| Compound | Symmetry | System | Theory | Remark | Result |
|---|---|---|---|---|---|
| amorphous In-Ga-Zn-O (In:Ga:Zn = 1:1:2) | - | O atom (neighbours Zn at 1.88 Å (which has 4 O), In at 2.13 Å (5 O), In at 2.26 Å (6 O), In at 2.48 Å (6 O)), quenched sample no. 2, free of defects | HSE06 ΔSCF on r2SCAN geometries | not checked against measurements; a learned potential made the glass | ΔBE(O 1s) relative to the O mean in the defect-free film -0.46 eV |
| aminated monoclinic HfO2(001) surface with 3.8 NH2 and 3.8 OH groups per nm² (all in bridging sites) | - | aniline adsorbed, surface cell area 1.06 nm² | transition-state theory on HSE06-D3(BJ)//r2SCAN+rVV10 | not checked against measurements; the slab has a lower form | Arrhenius activation energy for molecular desorption (250 °C) 0.97 eV; log10(k_des/s⁻¹) for molecular desorption at 150 °C 6.2; log10(k_des/s⁻¹) for molecular desorption at 250 °C 8.5; log10(k_des/s⁻¹) for molecular desorption at 350 °C 9.9; log10(k_des/s⁻¹) for molecular desorption at 450 °C 11.0 |
| bare W(110) | - | tetrakis(dimethylamido)hafnium adsorbed on a full inhibitor layer of 1,3-diisopropylimidazol-2-ylidene (bound by IiPr → C9H15N2* + ½ H2; 1.3 per nm²), 1.48 nm² cell | r2SCAN+rVV10 | the reference layer relaxed to a lower form | nearest-neighbor distance from the molecule's H to surface W 2.46 Å; precursor Hf height above the top non-hydrogen atom of the undisturbed layer 2.0 Å; total Bader charge of the adsorbed molecule -0.05 e |
| CuAu-ordered GaAlAs2 | P-4m2 | Zr on Al's site, an ordered alloy, with the pure elements as reservoirs | HSE06 | a hybrid suits this metal reservoir poorly; not checked against measurements | E_form (EF at midgap) 0.94 eV; lowest-formation-energy charge state at midgap 1 e; ΔEf(q = +1) with the Fermi energy at the VBM 0.02 eV; ΔEf(q = 0) with the Fermi energy at the VBM 1.23 eV |
| Ru(0001) (clean surface) | - | HfI4 adsorbed on a full inhibitor layer of pyridine (bound by pyridine → pyridine*; 2.5 per nm²), less one molecule per cell,, surface cell area 1.57 nm² | r2SCAN+rVV10 | not checked against measurements; the inhibitors move aside, over an unknown barrier | E_ads of the molecule (negative = bound) -4.04 eV |
| a-SiO2 on a-InGaZnO4 | - | O atom (bonded to 1 H at 0.97 Å, 1 Zn at 2.21 Å and 2 In at 2.25 to 2.27 Å; bonded to the added H; 1.8 Å into the amorphous InGaZnO4 from the interface) at an O vacancy with added H (charge +2; spin moment 1 μB; 1.4 Å into the amorphous InGaZnO4 from the interface) in a stack | r2SCAN ΔSCF on HSE06 geometries | atoms' shifts narrowly missed their lab check; one small model of the interface; the mean of any spin-split line; includes a wider rearrangement of the stack; atoms move off their sites; the passivant doesn't stay bonded at the defect | O 1s core-level shift relative to the same atom in the defect-free structure 2.21 eV |
| reaction Mo((CH3)3CN)2(N(CH3)2)2(g) + 3 H2(g) → Mo(s) + 4 HCN(g) + 8 CH4(g) | - | - | ωB97M(2) with measured sublimation enthalpies | the same calculation in ωB97M-V missed its lab check | ΔH_298K for the reaction 0.39 eV |
| amorphous InGaZnO4 of low density (5.53 g/cm³) | - | O atom (bonded to 1 In, 1 Ga and 2 Zn; 2.59 Å from the defect) at an O vacancy holding two H (charge 0; as two H on metals; the missing O was bonded to 2 In and 1 Zn; nearest metals In at 2.0 Å, Zn at 2.1 Å, In at 2.1 Å, Zn at 3.6 Å and Zn at 3.6 Å) | r2SCAN | not checked against measurements; a learned potential made the glass; with the core hole its sign may differ | initial-state O 1s core-level binding energy shift relative to the O average in the defect-free film 0.39 eV; defect-induced initial-state shift in the O 1s binding energy of the same atom 0.31 eV |
| an isolated pair of neutral In and Cs atoms | - | lowest electronic state found, the interaction energy over the bare nuclei's repulsion | scalar-relativistic r2SCAN | not checked against measurements | screening function at an interatomic distance of 1.4 Å 0.00229; screening function at an interatomic distance of 1.5 Å 0.00173; screening function at an interatomic distance of 1.6 Å 0.00131; screening function at an interatomic distance of 1.8 Å 0.000748; screening function at an interatomic distance of 2 Å 0.000420; screening function at an interatomic distance of 2.2 Å 0.000224 |
| the Si adatom on Si-terminated ThSi2-type LaSi2(101) | - | top atoms shifted to the lowest form found in the cut's own cell | r2SCAN + transition-state theory with r2SCAN vibrations | this method missed its lab check on pure metals' adatoms; a lower path may exist | log10 of the surface-defect hopping diffusivity in cm²/s at 300 °C, transverse to [010] -10.4; log10 of the mass-transfer surface diffusivity δs·Ds in cm^3/s across [010] at 100 °C, stoichiometric composition -27.3; log10 of the mass-transfer surface diffusivity δs·Ds in cm^3/s across [010] at 300 °C, stoichiometric composition -20.6; log10 of the mass-transfer surface diffusivity δs·Ds in cm^3/s across [010] at 400 °C, stoichiometric composition -18.8 |
| substitutional Cu on the Ta site in amorphous Ta39Al14N47 | - | averaged over the different sites | r2SCAN | not checked against measurements; a learned potential made the glass | substitution energy with bulk Cu and bulk Ta as reference states 1.76 eV |
| free pair of neutral boron and chlorine atoms | - | most stable electronic state found, E = 0 for the dissociated atoms | scalar-relativistic Hartree-Fock | not checked against measurements | pair potential V(r) at r = 1.3 Å 0.642 eV; pair potential V(r) at r = 1.4 Å -1.723 eV |